At the r²SCAN level, the (21$\bar{3}$1) twin boundary in hcp Ru with Ta solute (solute coverage of one atom per 0.93 nm²) (remark: not checked against measurements; the host has moments that may be an artifact) shows a free-surface segregation energy, ΔE$_{seg}$^FS, relative to substitutional solute in bulk Ru, with the solute where cleavage leaves it (negative = segregation favored) of -0.37 eV.